Calculated properties

At the DFT (r2SCAN) level, titanium arsenide (TiAs) in No. 187 shows a net magnetic moment μ of 0.45 μ_B/atom.
At the N12 level, CaTiIrIn in No. 216 shows a Voigt–Reuss–Hill shear modulus of 41.64 GPa, an E_Hill of 111.9 GPa, an elastic constant C11 of 166.9 GPa, an elastic constant C12 of 96.00 GPa and an elastic constant C44 of 46.35 GPa.
At the PBEsol+D3(BJ) level, Cs2RbKCl4 in No. 10 shows a formation enthalpy of -2.29 eV atom⁻¹.
According to DFT (r2SCAN), AlHfTaO6 in No. 102 has a hole eff. mass (directional harmonic avg.) of 1.966 m_e.
At the optPBE-vdW level, HfWC in No. 157 shows a D(E) averaged from about 0.2 eV below to about 0.2 eV above EF of 0.480 states/eV per atom.
According to DD-r2SCANH, Sr3OSe2 in No. 164 has a calculated electronic band gap of 3.61 eV.
At the hybrid DFT (HSE06) level, Na2AgCuSe2 in No. 187 shows a cell volume per atom of 21.8 Å³ per atom.
At the DFT (r2SCAN) level, Pt3Al in No. 187 (on the lattice of Au3Al) shows a ρ × λ parallel to the c axis of 17.78 10⁻¹⁶ Ω m².